Li3AgTe2 (space group P-4m2), element: Ag | PBEsol, harmonic | lowest q = 0 optical phonon frequency ω calculated with PBEsol (imaginary frequencies given as negative): 49 cm⁻¹ | ω$_{max}$(Γ) (PBEsol, no NAC): 357 cm⁻¹ | min ω$_{ph}$(q) over cell-doubling q (PBEsol, < 0 if imaginary): 29 cm⁻¹ | GGA-PBEsol frequency of the leading phonon instability (negative, 0 if absent): 0 cm⁻¹ | PBEsol highest phonon frequency ω$_{max}$: 364 cm⁻¹ | PBEsol mean phonon frequency ⟨ω⟩: 179 cm⁻¹
PrScO3 (space group Pnma) | DFT (LDA) | ΔE$_f$: -3.81 eV per atom